Q: What does the study of adsorption in BEEF-vdW (on RPBE's structures) give for the (001) surface of Sr4Au3Zn (space group Pmm2)?
A: The standard deviation σ_BEEF of the binding energy of adsorbed COOH is 0.29 eV, the BEEF-vdW ensemble standard deviation of E_ads(COOH) − E_ads(HCOO) is 0.10 eV and the standard deviation σ_BEEF of the binding energy of adsorbed HCOO is 0.34 eV.

Q: What does the study of adsorption in BEEF-vdW (on RPBE's structures) give for the (301) surface of Ni5Cu4 (space group I4/mmm)?
A: The standard deviation σ_BEEF of the binding energy of adsorbed COOH is 0.21 eV, the BEEF-vdW ensemble standard deviation of E_ads(COOH) − E_ads(HCOO) is 0.17 eV and the standard deviation σ_BEEF of the binding energy of adsorbed HCOO is 0.26 eV.